According to TPSS, Li$_3$Ni$_4$NbO$_8$ (C2/m, monoclinic) (spin-unpolarized) (remark: doubtful: it includes the strain energy of another functional's geometry) has an energy relative to the ferromagnetic start of 200.3 meV per Ni atom.
According to WC, nickel carbonate (R$\bar{3}$c, rhombohedral) (spin-unpolarized) has an energy relative to the ferromagnetic start of 678.5 meV per Ni atom.
At the PBE level, Pt3Ni4 (C2/m) (no spin) shows an energy relative to the ferromagnetic start of 56.33 meV per Ni atom.
At the PBE level, Ag3CdNiSe4 (P-43m) (spins alternating (110) planes) (remark: doubtful) shows an energy relative to the ferromagnetic start of 13.07 meV per Ni atom.